* BeAlAsTe (R3m): r2SCAN with spin-orbit coupling linear spin-splitting coefficient at the conduction band minimum (r2SCAN) 0.00 eV Å, Rashba character of the spin texture around the conduction band minimum in r²SCAN 0.00 %, valence-band-edge valley splitting calculated with r²SCAN 0.000 meV